Relaxed structures from a DFT study of Si on Se's site in Ge4SeS3 (P-1)

They can include metastable forms and reference structures, such as a clean host or a free molecule. Learned potentials proposed many of the starting structures, and made any amorphous part.

A periodic cell (Ge72S54Se17Si, charge -1, atomic moments summing to 0.5 μB), relaxed in r2SCAN+rVV10:
144
Lattice="6.8548 8.5378 -10.6638 6.9353 8.5062 10.6651 10.3842 -8.4173 -10.6642" pbc="T T T"
Si 17.713 0.898 -17.673
Ge 14.816 1.083 -17.512
Ge 14.243 -0.912 -14.638
Ge 16.491 1.852 -14.636
Ge 13.091 4.737 -14.62
Ge 18.858 4.785 -14.633
Se 13.234 2.213 -14.402
S 16.623 -0.548 -14.339
S 15.46 5.095 -14.323
S 21.231 5.136 -14.327
S 11.477 -3.414 -12.268
S 13.76 -0.595 -12.268
S 10.316 2.233 -12.251
S 16.086 2.257 -12.261
S 18.365 5.084 -12.264
S 12.591 5.052 -12.25
Ge 11.369 -0.995 -11.969
Ge 10.201 4.654 -11.951
Ge 15.976 4.679 -11.969
Ge 13.705 1.823 -11.921
Ge 12.535 7.469 -11.891
Ge 18.307 7.503 -11.906
Ge 10.474 -7.326 -9.404
Ge 12.855 -4.49 -9.386
Ge 9.357 -1.715 -9.372
Ge 15.096 -1.642 -9.426
Ge 11.642 1.15 -9.36
Ge 17.413 1.168 -9.364
Ge 8.14 4.019 -9.373
Ge 13.889 4.012 -9.425
Ge 19.673 4.015 -9.425
Ge 16.226 6.823 -9.363
Ge 21.998 6.806 -9.384
Ge 10.413 6.835 -9.303
S 10.45 -4.899 -9.206
S 21.883 9.247 -9.202
S 12.722 -2.065 -9.102
S 9.264 0.715 -9.071
S 15.03 0.77 -9.08
S 11.519 3.574 -9.072
S 17.299 3.584 -9.084
S 13.834 6.423 -9.07
S 19.603 6.425 -9.099
S 16.148 9.239 -9.071
S 8.049 6.417 -8.971
S 10.327 9.234 -8.987
S 7.702 -5.074 -7.011
S 6.406 0.669 -7.002
S 12.159 0.725 -7.008
S 5.116 6.35 -7.013
S 10.976 6.377 -6.967
S 16.746 6.4 -7.011
Se 9.834 -2.15 -6.912
Se 8.617 3.555 -6.909
Se 14.383 3.611 -6.938
Se 13.238 9.261 -6.913
Se 19.072 9.262 -6.913
Ge 10.076 -4.815 -6.848
Ge 6.547 -1.728 -6.701
Ge 12.303 -1.69 -6.722
Ge 8.79 1.029 -6.706
Ge 14.526 1.085 -6.71
Ge 5.333 3.971 -6.709
Ge 11.116 3.974 -6.698
Ge 16.888 4.005 -6.713
Ge 13.348 6.737 -6.695
Ge 19.131 6.758 -6.716
Ge 15.749 9.628 -6.706
Ge 7.451 6.871 -6.591
Ge 9.749 9.709 -6.604
Ge 8.461 -1.041 -3.957
Ge 14.243 -0.999 -3.966
Ge 10.801 1.886 -3.965
Ge 16.604 1.915 -3.99
Ge 7.279 4.614 -3.99
Ge 13.041 4.659 -3.975
Ge 18.831 4.666 -3.963
Ge 9.644 7.537 -4.004
Ge 15.406 7.586 -3.967
Ge 11.875 10.313 -3.989
Ge 17.658 10.334 -3.963
Ge 5.057 1.853 -3.944
Ge 14.244 13.223 -3.941
Se 15.552 5.055 -3.756
Se 5.192 -0.674 -3.72
Se 10.963 -0.642 -3.732
S 7.426 2.197 -3.653
S 13.175 2.254 -3.686
Se 4.017 4.977 -3.73
Se 9.784 5.008 -3.744
S 12.015 7.909 -3.681
S 17.781 7.934 -3.664
Se 8.613 10.662 -3.741
Se 14.399 10.698 -3.726
S 18.967 2.27 -3.64
S 16.616 13.586 -3.649
S 2.285 -0.654 -1.566
S 8.056 -0.634 -1.582
S 13.823 -0.589 -1.603
S 4.561 2.165 -1.575
S 10.328 2.2 -1.593
S 16.079 2.247 -1.642
S 6.882 5.028 -1.591
S 12.638 5.062 -1.602
S 9.157 7.85 -1.61
S 14.916 7.888 -1.595
S 11.473 10.7 -1.586
S 13.751 13.539 -1.572
Ge 2.161 1.758 -1.26
Ge 7.939 1.788 -1.296
Ge 13.702 1.839 -1.329
Ge 10.264 4.614 -1.255
Ge 16.029 4.654 -1.27
Ge 6.776 7.443 -1.308
Ge 12.528 7.486 -1.322
Ge 11.366 13.121 -1.298
Ge 4.512 4.58 -1.239
Ge 9.106 10.257 -1.241
Ge 14.873 10.307 -1.239
Ge 13.704 15.971 -1.202
Ge 5.837 1.096 1.287
Ge 11.691 1.103 1.296
Ge 8.207 3.918 1.312
Ge 14.032 3.917 1.312
Ge 10.489 6.777 1.254
Ge 12.82 9.614 1.309
S 5.82 3.525 1.604
S 11.645 3.53 1.612
S 8.112 6.345 1.591
S 13.908 6.335 1.61
S 10.429 9.195 1.59
S 12.698 12.035 1.598
S 8.748 3.502 3.667
S 2.921 3.571 3.652
Se 5.196 6.385 3.729
Se 10.97 6.386 3.739
S 7.558 9.159 3.657
Se 9.77 12.031 3.727
Ge 5.287 3.854 3.962
Ge 11.117 3.855 3.967
Ge 7.697 6.758 3.957
Ge 9.93 9.512 3.956
Ge 9.621 7.449 6.726
Se 6.363 7.812 6.954

A periodic cell (Ge72S54Se17Si, charge +1, atomic moments summing to 0.6 μB), relaxed in r2SCAN+rVV10:
144
Lattice="6.8548 8.5378 -10.6638 6.9353 8.5062 10.6651 10.3842 -8.4173 -10.6642" pbc="T T T"
Ge 14.561 1.204 -17.367
Ge 14.221 -0.927 -14.626
Ge 16.313 1.872 -14.59
Ge 13.069 4.738 -14.622
Ge 18.813 4.912 -14.607
Se 14.383 -3.446 -14.384
S 16.596 -0.517 -14.352
Se 13.214 2.204 -14.392
Se 18.842 2.338 -14.375
S 15.444 5.095 -14.313
S 21.196 5.151 -14.295
S 13.751 -0.604 -12.252
S 12.581 5.049 -12.255
S 11.462 -3.438 -12.24
S 10.308 2.204 -12.244
S 16.054 2.273 -12.226
S 18.345 5.095 -12.243
Ge 11.361 -1.013 -11.961
Ge 10.199 4.63 -11.967
Ge 15.946 4.705 -11.952
Ge 13.676 1.813 -11.889
Ge 12.506 7.469 -11.906
Ge 18.295 7.517 -11.88
Ge 10.409 -7.216 -9.541
Ge 9.31 -1.723 -9.404
Ge 15.087 -1.646 -9.415
Ge 11.643 1.109 -9.359
Ge 8.189 3.782 -9.409
Ge 13.905 4 -9.415
Ge 19.704 4.047 -9.394
Ge 10.481 6.673 -9.378
Ge 12.814 -4.521 -9.294
Ge 17.403 1.192 -9.345
Ge 16.226 6.836 -9.343
Ge 22.055 6.867 -9.349
S 10.391 -4.869 -9.113
S 12.712 -2.104 -9.064
S 9.257 0.679 -9.061
S 15.019 0.774 -9.067
S 11.53 3.533 -9.074
S 17.32 3.613 -9.071
S 8.15 6.166 -9.137
S 13.847 6.425 -9.06
S 19.658 6.46 -9.067
S 21.927 9.302 -9.057
S 16.079 9.253 -9.048
S 10.024 9.014 -8.935
Si 8.215 9.031 -7.568
S 7.531 -4.947 -7
S 6.376 0.676 -6.988
S 12.146 0.711 -7.001
S 10.981 6.297 -7.001
S 5.345 6.411 -7.033
S 16.78 6.408 -6.994
S 13.322 -4.762 -6.852
Se 9.8 -2.143 -6.908
Se 15.578 -1.996 -6.918
Se 8.633 3.489 -6.919
Se 14.385 3.623 -6.928
Se 13.113 9.264 -6.865
Se 18.999 9.298 -6.918
Ge 7.776 6.69 -6.825
Ge 9.916 -4.665 -6.742
Ge 6.51 -1.723 -6.704
Ge 12.306 -1.69 -6.685
Ge 8.762 0.983 -6.689
Ge 14.518 1.094 -6.694
Ge 11.144 3.904 -6.697
Ge 5.409 3.997 -6.719
Ge 16.902 4.006 -6.705
Ge 13.336 6.716 -6.698
Ge 19.152 6.767 -6.699
Ge 15.643 9.668 -6.68
Ge 9.65 10.042 -5.868
Ge 16.579 1.912 -3.979
Ge 7.246 4.637 -3.964
Ge 13.031 4.65 -3.955
Ge 9.662 7.527 -3.962
Ge 15.41 7.558 -3.971
Ge 14.231 13.228 -3.953
Ge 8.453 -1.033 -3.947
Ge 14.234 -0.979 -3.932
Ge 5.023 1.853 -3.937
Ge 10.779 1.897 -3.945
Ge 18.804 4.673 -3.939
Ge 11.91 10.275 -3.94
Ge 17.631 10.307 -3.945
Se 5.19 -0.674 -3.736
Se 10.956 -0.623 -3.708
S 13.149 2.251 -3.658
Se 9.768 5.017 -3.732
Se 15.544 5.035 -3.743
S 12.024 7.89 -3.658
S 17.783 7.91 -3.658
Se 14.408 10.69 -3.742
S 16.603 13.576 -3.655
S 7.388 2.231 -3.627
S 18.939 2.271 -3.644
S 2.281 -0.668 -1.587
S 8.036 -0.626 -1.582
S 13.816 -0.577 -1.567
S 4.522 2.166 -1.558
S 10.278 2.213 -1.57
S 16.05 2.243 -1.619
S 6.836 5.052 -1.583
S 12.62 5.055 -1.582
S 9.151 7.848 -1.603
S 14.929 7.853 -1.595
S 11.458 10.701 -1.582
S 13.745 13.526 -1.583
Ge 2.139 1.737 -1.291
Ge 7.897 1.789 -1.281
Ge 13.674 1.843 -1.304
Ge 16.01 4.653 -1.258
Ge 6.733 7.473 -1.322
Ge 12.547 7.474 -1.284
Ge 11.362 13.141 -1.278
Ge 4.465 4.592 -1.238
Ge 10.242 4.63 -1.238
Ge 14.87 10.267 -1.233
Ge 13.706 15.951 -1.219
Ge 9.148 10.213 -1.145
Ge 10.46 6.785 1.25
Ge 11.598 1.163 1.258
Ge 8.152 3.94 1.316
Ge 13.931 3.969 1.302
Ge 12.802 9.595 1.324
Ge 5.661 1.148 1.393
S 11.538 3.574 1.604
S 8.083 6.368 1.584
S 13.861 6.38 1.59
S 10.401 9.216 1.576
S 12.723 12.009 1.588
S 5.733 3.542 1.665
S 8.672 3.533 3.671
Se 10.934 6.408 3.738
S 7.552 9.194 3.664
Se 9.812 12.087 3.741
Ge 5.321 3.921 4.046
Ge 11.053 3.881 3.975
Ge 7.702 6.79 3.955
Ge 9.928 9.555 3.954
Ge 9.618 7.445 6.705
Se 6.353 7.81 6.961

A periodic cell (Ge72S54Se17Si, charge +4), relaxed in r2SCAN+rVV10:
144
Lattice="6.8548 8.5378 -10.6638 6.9353 8.5062 10.6651 10.3842 -8.4173 -10.6642" pbc="T T T"
Ge 14.587 1.206 -17.404
Ge 14.22 -0.959 -14.622
Ge 16.288 1.812 -14.634
Ge 13.087 4.713 -14.648
Ge 18.826 4.907 -14.621
S 16.598 -0.553 -14.363
Se 13.24 2.179 -14.387
Se 18.884 2.286 -14.407
S 15.452 5.087 -14.326
S 21.205 5.163 -14.297
S 16.101 2.257 -12.259
S 12.587 5.023 -12.268
S 18.351 5.061 -12.256
S 11.517 -3.437 -12.188
S 13.798 -0.622 -12.234
S 10.299 2.213 -12.241
Ge 10.221 4.614 -12.001
Ge 15.953 4.683 -11.961
Ge 11.427 -1.01 -11.909
Ge 13.73 1.792 -11.871
Ge 12.559 7.44 -11.933
Ge 18.293 7.475 -11.852
Ge 10.245 -7.17 -10.042
Ge 10.204 6.925 -10.02
Ge 8.092 3.89 -9.459
Ge 9.325 -1.699 -9.392
Ge 15.099 -1.641 -9.389
Ge 13.868 4.038 -9.353
Ge 19.65 4.035 -9.375
Ge 21.997 6.849 -9.358
Ge 12.831 -4.561 -9.287
Ge 11.617 1.192 -9.327
Ge 17.384 1.201 -9.33
Ge 16.206 6.824 -9.306
S 7.969 6.311 -9.199
S 10.462 -4.932 -9.052
S 15.006 0.782 -9.057
S 21.866 9.272 -9.112
S 12.739 -2.132 -9.002
S 9.238 0.723 -9.045
S 11.476 3.628 -9.02
S 17.27 3.615 -9.046
S 19.608 6.441 -9.047
S 13.806 6.454 -9.03
S 10.155 9.218 -9.009
S 16.109 9.252 -9.043
Si 9.521 8.322 -7.105
S 7.534 -4.937 -6.997
S 6.375 0.683 -6.961
S 12.138 0.757 -6.972
S 5.26 6.417 -7.01
S 10.896 6.573 -7.002
Se 9.803 -2.108 -6.893
Se 8.578 3.575 -6.93
Se 14.363 3.635 -6.879
Se 20.153 3.662 -6.897
S 16.745 6.42 -6.947
Se 13.164 9.326 -6.905
Se 19.024 9.287 -6.902
Ge 7.692 6.449 -6.813
Ge 9.894 -4.635 -6.688
Ge 6.535 -1.725 -6.694
Ge 8.741 1.016 -6.681
Ge 14.519 1.113 -6.689
Ge 5.334 3.974 -6.699
Ge 11.031 4.003 -6.672
Ge 16.873 4.016 -6.68
Ge 13.316 6.827 -6.681
Ge 19.132 6.754 -6.674
Ge 15.702 9.693 -6.691
Ge 12.297 -1.647 -6.646
Ge 10.096 10.195 -5.568
Ge 17.678 10.263 -3.955
Ge 14.199 13.268 -3.971
Ge 8.466 -1.043 -3.947
Ge 14.231 -0.958 -3.925
Ge 5.049 1.843 -3.939
Ge 10.86 1.877 -3.929
Ge 16.639 1.885 -3.913
Ge 7.256 4.621 -3.913
Ge 13.084 4.621 -3.889
Ge 18.824 4.67 -3.91
Ge 15.461 7.515 -3.937
Ge 9.65 7.467 -3.847
Ge 11.989 10.113 -3.785
Se 14.349 10.694 -3.771
Se 5.218 -0.7 -3.733
Se 10.974 -0.646 -3.692
Se 4.013 4.944 -3.695
Se 9.783 4.991 -3.681
S 16.594 13.54 -3.665
S 7.407 2.223 -3.621
S 13.227 2.222 -3.579
S 18.988 2.238 -3.627
Se 15.589 4.996 -3.648
S 12.047 7.817 -3.585
S 17.823 7.883 -3.617
S 8.056 -0.637 -1.566
S 10.321 2.186 -1.567
S 6.848 5.048 -1.556
S 11.43 10.697 -1.619
S 13.708 13.514 -1.582
S 2.262 -0.666 -1.513
S 13.818 -0.609 -1.544
S 4.552 2.156 -1.544
S 16.086 2.252 -1.461
S 12.671 5.022 -1.516
S 9.141 7.825 -1.539
S 14.979 7.853 -1.549
Ge 2.193 1.808 -1.308
Ge 7.934 1.788 -1.269
Ge 6.699 7.467 -1.31
Ge 11.31 13.169 -1.29
Ge 13.628 1.788 -1.206
Ge 4.489 4.598 -1.203
Ge 10.286 4.592 -1.17
Ge 16.079 4.729 -1.151
Ge 12.616 7.418 -1.153
Ge 9.091 10.195 -1.164
Ge 14.877 10.249 -1.189
Ge 13.633 15.898 -1.225
Ge 11.633 1.145 1.274
Ge 5.811 1.162 1.29
Ge 8.207 3.956 1.314
Ge 13.955 3.976 1.305
Ge 10.482 6.782 1.277
Ge 12.806 9.596 1.356
S 5.799 3.568 1.626
S 11.575 3.561 1.607
S 8.111 6.379 1.594
S 13.876 6.397 1.593
S 10.416 9.211 1.582
S 12.665 12.016 1.592
S 8.72 3.55 3.676
S 7.552 9.207 3.675
Se 5.235 6.432 3.762
Se 10.965 6.408 3.766
S 3.077 3.607 3.905
Ge 7.729 6.814 3.946
Ge 5.482 3.948 4.001
Ge 11.098 3.88 3.979
Ge 9.923 9.553 3.952
Ge 9.675 7.39 6.694
Se 6.382 7.796 6.969

A periodic cell (Ge72S54Se17Si, charge +3, atomic moments summing to 0.6 μB), relaxed in r2SCAN+rVV10:
144
Lattice="6.8548 8.5378 -10.6638 6.9353 8.5062 10.6651 10.3842 -8.4173 -10.6642" pbc="T T T"
Ge 14.603 1.198 -17.422
Ge 13.103 4.711 -14.651
Ge 14.252 -0.944 -14.634
Ge 16.333 1.83 -14.622
Ge 18.834 4.883 -14.631
S 16.632 -0.55 -14.366
Se 13.259 2.185 -14.4
Se 18.879 2.29 -14.401
S 15.467 5.085 -14.332
S 21.211 5.134 -14.303
S 13.806 -0.613 -12.251
S 16.102 2.259 -12.251
S 12.613 5.033 -12.268
S 18.359 5.067 -12.265
S 11.519 -3.436 -12.208
S 10.38 2.194 -12.211
Ge 10.255 4.594 -11.994
Ge 15.965 4.681 -11.966
Ge 11.433 -1.005 -11.931
Ge 13.728 1.805 -11.892
Ge 12.567 7.444 -11.935
Ge 18.292 7.476 -11.87
Ge 10.239 -7.172 -10.073
Ge 10.207 6.901 -10.048
Ge 8.102 3.856 -9.477
Ge 9.336 -1.715 -9.398
Ge 15.098 -1.635 -9.403
Ge 13.869 4.043 -9.358
Ge 19.66 4.032 -9.385
Ge 21.986 6.855 -9.384
Ge 12.827 -4.555 -9.319
Ge 11.64 1.178 -9.321
Ge 17.397 1.199 -9.328
Ge 16.195 6.828 -9.306
S 7.969 6.265 -9.245
S 10.453 -4.935 -9.083
S 15.019 0.785 -9.056
S 17.284 3.612 -9.051
S 19.598 6.439 -9.062
S 10.123 9.204 -9.103
S 21.856 9.279 -9.139
S 12.735 -2.114 -9.036
S 9.262 0.7 -9.045
S 11.486 3.623 -9.021
S 13.796 6.459 -9.025
S 16.107 9.253 -9.045
Si 9.405 8.356 -7.212
S 10.833 6.613 -7.054
S 7.545 -4.944 -7.004
S 6.391 0.681 -6.965
S 12.154 0.75 -6.966
S 5.248 6.437 -7.039
S 16.749 6.412 -6.954
Se 9.824 -2.131 -6.905
Se 8.586 3.548 -6.943
Se 14.368 3.638 -6.885
Se 20.164 3.662 -6.905
Ge 7.683 6.471 -6.866
Se 13.134 9.342 -6.909
Se 19.034 9.286 -6.907
Ge 9.914 -4.656 -6.711
Ge 6.546 -1.725 -6.695
Ge 12.322 -1.667 -6.675
Ge 8.76 1.005 -6.683
Ge 14.53 1.115 -6.687
Ge 5.344 4 -6.704
Ge 16.879 4.01 -6.686
Ge 11.019 4.055 -6.685
Ge 13.245 6.844 -6.682
Ge 19.136 6.753 -6.689
Ge 15.682 9.687 -6.689
Ge 10.063 10.138 -5.639
Ge 8.472 -1.046 -3.958
Ge 14.266 13.18 -3.973
Ge 14.233 -0.992 -3.939
Ge 5.054 1.853 -3.947
Ge 10.856 1.885 -3.941
Ge 16.639 1.86 -3.935
Ge 7.265 4.641 -3.928
Ge 13.076 4.636 -3.898
Ge 18.828 4.675 -3.925
Ge 9.706 7.532 -3.854
Ge 15.463 7.514 -3.936
Ge 17.682 10.282 -3.94
Ge 12.032 10.256 -3.79
Se 5.222 -0.69 -3.734
Se 10.972 -0.638 -3.706
S 18.988 2.239 -3.653
Se 4.022 4.956 -3.709
Se 9.791 5.031 -3.704
Se 15.589 4.986 -3.665
Se 14.517 10.651 -3.717
S 16.643 13.533 -3.662
S 7.412 2.232 -3.625
S 13.221 2.232 -3.595
S 12.081 7.889 -3.582
S 17.828 7.891 -3.633
S 8.062 -0.629 -1.576
S 13.814 -0.611 -1.561
S 4.544 2.164 -1.555
S 10.316 2.203 -1.582
S 6.862 5.052 -1.567
S 13.728 13.49 -1.595
S 2.265 -0.679 -1.544
S 16.08 2.244 -1.487
S 12.665 5.035 -1.529
S 9.171 7.839 -1.538
S 15.004 7.831 -1.55
S 11.454 10.702 -1.518
Ge 2.183 1.801 -1.328
Ge 7.935 1.795 -1.279
Ge 6.732 7.473 -1.319
Ge 11.326 13.145 -1.276
Ge 13.625 1.785 -1.229
Ge 4.494 4.609 -1.215
Ge 10.282 4.615 -1.202
Ge 16.079 4.728 -1.172
Ge 12.623 7.446 -1.197
Ge 14.949 10.237 -1.18
Ge 13.644 15.871 -1.244
Ge 9.122 10.216 -1.147
Ge 11.633 1.144 1.273
Ge 5.8 1.167 1.277
Ge 8.204 3.954 1.311
Ge 13.958 3.974 1.306
Ge 10.485 6.782 1.276
Ge 12.802 9.596 1.347
S 5.795 3.568 1.615
S 11.576 3.559 1.608
S 8.111 6.376 1.593
S 13.886 6.391 1.597
S 10.415 9.204 1.605
S 12.675 12.013 1.596
S 8.715 3.543 3.675
S 7.557 9.196 3.681
S 3.016 3.582 3.814
Se 5.223 6.426 3.75
Se 10.972 6.4 3.764
Ge 7.723 6.795 3.949
Ge 5.41 3.931 3.995
Ge 11.098 3.872 3.979
Ge 9.93 9.551 3.97
Ge 9.683 7.376 6.682
Se 6.379 7.77 6.952

A periodic cell (Ge32S24Se7Si), relaxed in r2SCAN+rVV10:
64
Lattice="2.3529 -11.3034 -0.0003 -11.5463 -0.0593 -0.0006 -3.515 2.8268 -10.6645" pbc="T T T"
Ge -1.09 -7.754 -9.633
Ge -8.112 -1.803 -9.386
Ge -2.319 -1.717 -9.419
Ge -5.738 0.919 -9.39
Ge -11.444 1.1 -9.399
Ge -6.8 -7.472 -9.312
Ge -10.103 -4.663 -9.276
Ge -4.408 -4.649 -9.318
S -3.45 -7.951 -9.21
S -13.891 0.691 -9.236
S -4.671 -2.23 -9.077
S -8.111 0.609 -9.057
S -9.218 -7.817 -9.018
S -6.768 -5.043 -9.011
S -10.494 -2.252 -9.039
S -12.416 -5.357 -8.856
Si -0.678 -7.036 -7.281
S -3.834 -5.13 -6.95
S -5.102 0.581 -7.022
S -10.929 0.667 -7.037
Se -6.232 -7.812 -6.888
S -9.597 -5 -6.942
Se -7.571 -2.162 -6.903
Se -1.965 -1.697 -6.874
Ge -2.708 0.886 -6.874
Ge -3.437 -7.5 -6.828
Ge -9.813 -7.369 -6.656
Ge -5.061 -1.797 -6.697
Ge -10.947 -1.706 -6.69
Ge -8.565 1.015 -6.676
Ge -7.257 -4.668 -6.643
Ge -1.537 -4.752 -6.52
Ge -9.94 -9.511 -3.991
Ge -4.175 -9.523 -3.999
Ge -7.709 -6.783 -3.974
Ge -11.088 -3.873 -3.956
Ge -8.89 -1.151 -3.978
Ge -1.987 -6.732 -3.922
Ge -5.34 -3.884 -3.947
Ge -3.142 -1.093 -3.949
Se -11.004 -6.407 -3.766
S -7.565 -9.181 -3.664
S -1.787 -9.126 -3.714
Se -5.198 -6.399 -3.733
S -2.952 -3.492 -3.661
Se -12.174 -0.751 -3.745
Se -6.394 -0.741 -3.74
S -8.71 -3.549 -3.631
S -4.629 -9.19 -1.631
S 1.114 -9.124 -1.623
S -8.13 -6.38 -1.576
S -2.32 -6.332 -1.573
S -5.812 -3.532 -1.571
S -0.042 -3.495 -1.581
S -9.307 -0.693 -1.606
S -3.521 -0.655 -1.596
Ge -7.029 -9.58 -1.301
Ge -1.281 -9.529 -1.345
Ge 1.044 -6.721 -1.278
Ge -8.199 -3.957 -1.271
Ge -2.433 -3.909 -1.302
Ge -0.13 -1.067 -1.278
Ge -4.718 -6.781 -1.248
Ge -5.896 -1.103 -1.236

A periodic cell (Ge32S24Se7Si, charge +2), relaxed in r2SCAN+rVV10 with forces of up to 0.10 eV/Å left:
64
Lattice="2.3529 -11.3034 -0.0003 -11.5463 -0.0593 -0.0006 -3.515 2.8268 -10.6645" pbc="T T T"
Ge -6.978 -7.317 -9.554
Ge -1.284 -7.521 -9.496
Ge -11.517 1.085 -9.542
Ge -5.972 1.169 -9.481
Ge -4.538 -4.567 -9.41
Ge -2.224 -1.837 -9.431
Ge -8.036 -1.739 -9.39
Ge -10.266 -4.74 -9.27
S -13.87 0.589 -9.268
S -9.379 -7.804 -9.11
S -3.667 -7.718 -9.105
S -6.938 -4.921 -9.101
S -4.588 -2.13 -9.13
S -10.381 -2.293 -9.044
S -8.281 0.677 -8.967
S -12.639 -5.238 -8.884
Si -3.154 1.976 -7.663
S -5.034 0.88 -7.182
S -11.184 0.594 -7.066
Se -6.573 -7.713 -6.962
S -4.08 -4.919 -7.009
S -9.637 -5.068 -6.924
Se -1.746 -2.158 -6.923
Se -7.415 -2.038 -6.924
Ge -4.887 -1.607 -6.784
Ge -9.35 -7.414 -6.725
Ge -3.977 -7.304 -6.719
Ge -7.246 -4.564 -6.693
Ge -10.796 -1.844 -6.715
Ge -1.695 -4.697 -6.558
Ge -8.773 1.073 -6.599
Ge -1.899 0.874 -5.854
Ge -4.171 -9.506 -3.993
Ge -11.046 -3.926 -3.992
Ge -5.272 -3.838 -3.997
Ge -8.855 -1.118 -3.959
Ge -3.023 -1.108 -3.953
Ge -7.71 -6.723 -3.936
Ge -1.957 -6.714 -3.93
Ge -9.83 -9.639 -3.77
Se -10.966 -6.482 -3.784
Se -5.198 -6.37 -3.762
Se -6.335 -0.708 -3.791
S -7.548 -9.161 -3.656
S -1.784 -9.138 -3.748
S -8.678 -3.52 -3.68
S -2.879 -3.538 -3.693
Se -12.046 -0.836 -3.618
S -4.633 -9.162 -1.606
S 1.093 -9.125 -1.567
S -8.104 -6.325 -1.592
S -2.318 -6.342 -1.565
S 0.031 -3.594 -1.619
S -5.769 -3.496 -1.629
S -9.219 -0.704 -1.557
S -3.467 -0.645 -1.59
Ge -1.326 -9.527 -1.384
Ge -7.018 -9.594 -1.252
Ge -10.492 -6.72 -1.295
Ge -8.156 -3.897 -1.336
Ge -2.381 -3.913 -1.329
Ge -5.848 -1.086 -1.309
Ge -4.709 -6.732 -1.246
Ge -11.58 -1.247 -1.144

A periodic cell (Ge72S54Se17Si, charge -1, atomic moments summing to 0.6 μB), relaxed in r2SCAN+rVV10:
144
Lattice="6.8548 8.5378 -10.6638 6.9353 8.5062 10.6651 10.3842 -8.4173 -10.6642" pbc="T T T"
Ge 17.426 1.142 -19.942
Ge 14.604 1.132 -17.449
Ge 16.774 1.614 -15.398
Ge 14.287 -0.916 -14.628
Ge 13.122 4.711 -14.619
Ge 18.853 4.758 -14.621
Se 13.273 2.207 -14.367
S 15.455 5.094 -14.285
S 21.23 5.155 -14.336
S 13.812 -0.606 -12.263
S 12.585 5.053 -12.254
S 18.382 5.05 -12.257
S 11.48 -3.42 -12.245
S 10.307 2.235 -12.242
S 16.088 2.259 -12.208
Ge 11.428 -0.989 -11.969
Ge 10.208 4.649 -11.961
Ge 13.807 1.846 -11.868
Ge 15.979 4.577 -11.901
Ge 12.525 7.468 -11.904
Ge 18.302 7.463 -11.913
Ge 12.834 -4.517 -9.387
Ge 9.335 -1.71 -9.414
Ge 15.091 -1.647 -9.434
Ge 11.651 1.13 -9.378
Ge 17.361 1.209 -9.446
Ge 8.151 3.957 -9.424
Ge 13.902 4.002 -9.438
Ge 19.675 4.026 -9.437
Ge 16.232 6.818 -9.373
Ge 22.013 6.827 -9.377
Ge 10.449 6.792 -9.348
S 10.457 -4.957 -9.103
S 12.72 -2.098 -9.095
S 9.262 0.704 -9.069
S 14.998 0.767 -9.057
S 11.534 3.553 -9.088
S 17.301 3.615 -9.082
S 8.068 6.37 -9.051
S 13.844 6.419 -9.06
S 19.623 6.441 -9.068
S 10.366 9.22 -9.059
S 16.149 9.245 -9.075
S 21.953 9.248 -9.118
S 7.608 -5.007 -7.036
S 6.399 0.666 -7.018
S 12.162 0.707 -7.005
S 5.186 6.305 -7.015
S 10.97 6.372 -6.997
S 16.757 6.398 -7.005
Se 9.811 -2.111 -6.919
Se 8.626 3.549 -6.94
Se 14.394 3.602 -6.947
Se 13.225 9.255 -6.938
Se 19.022 9.273 -6.918
Ge 9.97 -4.648 -6.766
Si 7.458 9.189 -6.84
Ge 6.54 -1.734 -6.721
Ge 12.32 -1.695 -6.72
Ge 8.772 1.031 -6.709
Ge 14.529 1.083 -6.69
Ge 5.358 3.914 -6.737
Ge 11.126 3.96 -6.72
Ge 16.901 3.991 -6.71
Ge 7.509 6.748 -6.71
Ge 13.343 6.732 -6.697
Ge 19.127 6.743 -6.697
Ge 15.728 9.644 -6.706
Ge 9.848 9.69 -6.743
Ge 5.057 1.841 -3.961
Ge 10.81 1.866 -3.968
Ge 16.605 1.91 -3.985
Ge 7.26 4.629 -3.981
Ge 13.041 4.661 -3.958
Ge 9.646 7.535 -4.006
Ge 15.45 7.586 -3.968
Ge 11.874 10.312 -4.017
Ge 14.253 13.221 -3.961
Ge 8.437 -1.066 -3.925
Ge 14.229 -0.985 -3.946
Ge 18.822 4.672 -3.939
Ge 17.714 10.352 -3.94
S 6.28 7.75 -3.761
Se 8.701 10.667 -3.79
Se 5.187 -0.684 -3.727
Se 10.955 -0.658 -3.724
S 7.421 2.205 -3.666
S 13.181 2.252 -3.674
S 18.965 2.271 -3.652
Se 4.001 4.962 -3.735
Se 9.777 5.007 -3.746
Se 15.555 5.054 -3.745
S 12.017 7.905 -3.69
S 17.817 7.937 -3.653
Se 14.402 10.698 -3.745
S 16.618 13.59 -3.652
S 2.269 -0.65 -1.56
S 8.036 -0.616 -1.561
S 13.818 -0.589 -1.584
S 4.562 2.158 -1.596
S 10.322 2.194 -1.609
S 16.092 2.235 -1.633
S 6.861 5.043 -1.595
S 12.632 5.069 -1.594
S 9.143 7.856 -1.642
S 14.927 7.889 -1.611
S 11.447 10.716 -1.629
S 13.752 13.536 -1.602
Ge 6.744 7.493 -1.392
Ge 2.164 1.77 -1.283
Ge 7.924 1.801 -1.315
Ge 13.713 1.836 -1.324
Ge 4.506 4.584 -1.256
Ge 10.257 4.614 -1.265
Ge 16.039 4.646 -1.264
Ge 12.534 7.497 -1.334
Ge 9.052 10.27 -1.303
Ge 14.865 10.313 -1.268
Ge 11.361 13.125 -1.323
Ge 13.685 15.964 -1.224
Ge 5.889 1.109 1.246
Ge 10.479 6.784 1.232
Ge 11.67 1.125 1.259
Ge 8.219 3.932 1.291
Ge 13.991 3.945 1.277
Ge 12.811 9.595 1.288
S 5.834 3.528 1.596
S 11.608 3.542 1.604
S 8.111 6.353 1.561
S 13.893 6.36 1.576
S 10.422 9.2 1.578
S 12.708 12.013 1.562
S 7.551 9.165 3.614
S 2.976 3.515 3.653
S 8.734 3.514 3.652
Se 5.198 6.375 3.719
Se 10.963 6.396 3.722
Se 9.785 12.038 3.711
Ge 7.706 6.776 3.926
Ge 9.906 9.516 3.939
Ge 5.341 3.856 3.958
Ge 11.098 3.875 3.971
Ge 9.611 7.453 6.734
Se 6.356 7.81 6.938
